crystal & case & functional & remark & result \\
\hline
bare (0001) face of ruthenium & tricarbonyl(trimethylenemethane)ruthenium adsorbed on a full inhibitor layer of phenylphosphonic acid (bound by PhPO3H2 → PC6H6O3* + ½ H2; 1.9 per nm²), less one molecule per cell,, 1.57 nm² supercell, gas pressure 10 Pa & transition-state theory on r2SCAN+rVV10 & not checked against measurements; with estimated vibrations & log₁₀ of the equilibrium fractional surface coverage of the undissociated molecule at 250 °C, reactions excluded 0.0 \\
amorphous HfO₂ with a surface F density of 6.7 nm⁻² & tricarbonyl(trimethylenemethane)ruthenium adsorbed on a full inhibitor layer of butanethiol (bound by BuSH + F* → C4H9S* + HF; 4.2 per nm²), 1.19 nm² supercell, gas pressure 10 Pa & transition-state theory on ωB97M-V//r2SCAN+rVV10 & not checked against measurements; one patch of a glass that a learned potential made; the slab has a lower form; with estimated vibrations & log₁₀ of the equilibrium fractional surface coverage of the undissociated molecule at 250 °C, reactions excluded -7.1 \\
(110)-oriented W with a (2×1) superstructure of O in threefold hollows (one O per two surface W atoms) & bis(ethylcyclopentadienyl)ruthenium adsorbed on a full inhibitor layer of butanethiol (bound by BuSH → C4H9S* + ½ H2; 5.3 per nm²), less one molecule per cell,, 1.70 nm² supercell, gas pressure 10 Pa & transition-state theory on optB88-vdW//r2SCAN+rVV10 & not checked against measurements; the reference layer relaxed to a lower form; with estimated vibrations & log₁₀ of the equilibrium fractional surface coverage of the undissociated molecule at 250 °C, reactions excluded -6.3 \\
clean TiN(100) surface & tricarbonyl(trimethylenemethane)ruthenium adsorbed on a full inhibitor layer of benzoic acid (bound by PhCOOH → C7H5O2* + ½ H2; 5.6 per nm²), less one molecule per cell,, 1.78 nm² supercell, gas pressure 10 Pa & transition-state theory on optB88-vdW//r2SCAN+rVV10 & not checked against measurements; with estimated vibrations & log₁₀ of the equilibrium fractional surface coverage of the undissociated molecule at 250 °C, reactions excluded -9.5 \\
α-cristobalite SiO2(101) with 4.9 OCH3 per nm² & RuO4 adsorbed, 1.63 nm² cell, gas at 10 Pa & transition-state theory on r2SCAN+rVV10 & not checked against measurements & log₁₀ of the equilibrium fractional surface coverage of the undissociated molecule at 250 °C, reactions excluded -7.3 \\
bare (111) face of copper & bis(ethylcyclopentadienyl)ruthenium adsorbed on a full inhibitor layer of 1,3-diisopropylimidazol-2-ylidene (bound by IiPr → IiPr*; 1.3 per nm²), 1.48 nm² supercell, gas pressure 10 Pa & transition-state theory on rev-vdW-DF2//r2SCAN+rVV10 & not checked against measurements; with estimated vibrations & log₁₀ of the equilibrium fractional surface coverage of the undissociated molecule at 250 °C, reactions excluded -8.7 \\
bare Mo(110) & dicarbonyl(methylcyclopentadienyl)(nitrosyl)molybdenum adsorbed on a full inhibitor layer of aniline (bound by aniline → C6H6N* + ½ H2; 2.6 per nm²), 1.54 nm² cell, gas at 10 Pa & transition-state theory on rev-vdW-DF2//r2SCAN+rVV10 & not checked against measurements; with estimated vibrations & log₁₀ of the equilibrium fractional surface coverage of the undissociated molecule at 250 °C, reactions excluded -8.9 \\
β-Si₃N₄(0001) slab carrying 6.0 OH and 6.0 NH surface groups per nm² & (benzene)(1,3-cyclohexadiene)ruthenium adsorbed, 1.50 nm² supercell, gas pressure 10 Pa & transition-state theory on ωB97M-V//r2SCAN+rVV10 & not checked against measurements; the slab has a lower form & log₁₀ of the equilibrium fractional surface coverage of the undissociated molecule at 250 °C, reactions excluded -6.7 \\
hydroxylated hexagonal La2O3(0001), with 10.0 OH per nm² & MoO2Cl2 adsorbed on a full inhibitor layer of aniline (bound by aniline + OH* → C6H6N* + H2O; 3.3 per nm²), 1.20 nm² cell, gas at 10 Pa & transition-state theory on optB88-vdW//r2SCAN+rVV10 & not checked against measurements; the slab has a lower form; the surface has many forms, and lower ones may exist; with estimated vibrations & log₁₀ of the equilibrium fractional surface coverage of the undissociated molecule at 400 °C, reactions excluded -6.7 \\
wurtzite ZnO(0001) surface hydroxylated with 5.6 OH/nm² at bridging sites & tetrakis(dimethylamido)hafnium adsorbed on a full inhibitor layer of (dimethylamino)trimethylsilane (bound by SiMe3(NMe2) + H* → SiC3H9* + C2H7N; 2.8 per nm²), less one molecule per cell,, 1.44 nm² supercell, gas pressure 10 Pa & transition-state theory on rev-vdW-DF2//r2SCAN+rVV10 & not checked against measurements; the polar slab has an unscreened field; with estimated vibrations & log₁₀ of the equilibrium fractional surface coverage of the undissociated molecule at 250 °C, reactions excluded -8.5 \\